- gaseous Rh(PH3)⁻, triplet, anion of: (phosphine)rhodium: ωB97X-D3(BJ) (remark: a ground state's spin is unsure; more diffuse functions might bind the anion more) Hirshfeld partial charge on rhodium -0.78 e, total Hirshfeld charge q of the PH3 moiety -0.22 e, Hirshfeld spin density on Rh 1.95, Hirshfeld spin population (N_α − N_β) of the phosphine moiety 0.05
- Cu (copper) in Fm-3m, pair of substitutional F and P atoms on the Cu sublattice, 108-site supercell, 3.05 Å apart, on lattice sites 2.53 Å apart, sharing no host neighbours: PBEsol on rescaled r2SCAN geometries (remark: the same calculation in r2SCAN missed its lab check on indium's pairs in Cu and Ag) E_bind (> 0 attractive, < 0 repulsive) 0.269 eV